First-principles data

Task: estimate the r²SCAN+rVV10 result for the reaction O-H* + Mo(PhEt)2 → O-Mo(PhEt)(PhEt·H)* (Mo(PhEt)2 = bis(ethylbenzene)molybdenum) at a full inhibitor layer of trimethoxy(propyl)silane (bound by Si(nPr)(OMe)3 + H* → SiC5H13O2* + CH4O; 2.8 per nm²) on amorphous SiO₂ with 4.1 OH/nm² (cell footprint 1.45 nm²) (remark: an unconfirmed saddle; one patch of a glass that a learned potential made; the slab has a lower form).
Answer: reacting H···C separation at the transition state 2.71 Å, reacting Mo···O separation at the transition state 2.77 Å, reacting O···H separation at the transition state 1.37 Å and reacting Mo···C separation at the transition state 2.94 Å

Task: estimate the LAK with a full core hole on r²SCAN geometries result for an O atom (of a hydroxyl; neighbours Ga at 1.92 Å (which has 4 O), In at 2.15 Å (5 O); H at 0.973 Å; 0.97 Å from the defect) at interstitial H (charge +1; as a hydroxyl; nearest metals Ga at 2.6 Å, In at 2.8 Å, Ga at 2.9 Å, Zn at 3.0 Å and Zn at 3.4 Å) in a-InGaZnO₄ (low density, 4.75 g/cc) (remark: such values missed their lab check; a learned potential made the glass).
Answer: O K-edge XAS onset shift vs. the same atom in the defect-free structure 2.53 eV and O K-edge NEXAFS centroid shift referenced to the same atom without the defect 0.90 eV

Q: What does transition-state theory on rev-vdW-DF2//r²SCAN+rVV10 give for the reaction [C6H17N2Si]* + Ta(NMe2)5 → NMe2* + [C6H17N2Si]Ta(NMe2)4* (Ta(NMe2)5 = pentakis(dimethylamido)tantalum) at a full inhibitor layer of bis(dimethylamino)dimethylsilane (bound by SiMe2(NMe2)2 → SiC6H17N2* + ½ H2; 1.9 per nm²), less one molecule per cell, on bare Ru(0001) (1.57 nm² cell, gas at 10 Pa) (remark: not checked against measurements; a structure isn't fully relaxed; from a constrained structure, not a true saddle; with estimated vibrations)?
A: The log10 k_fwd (k_fwd in s⁻¹, adsorbed reactant) at 250 °C is -20.1.

Task: estimate the DD-r²SCAN result for Nb on Hf's site next to a vacancy of O in monoclinic HfO2 (P21/c) (on the O site with 4 Hf neighbours at a mean 2.20 Å, net spin 0 μB at charge +1 and 1 μB at charge 0).
Answer: configuration coordinate displacement ΔQ for the +1/0 transition 1.83 amu^½ Å and largest atom displacement on changing charge state, +1/0 0.11 Å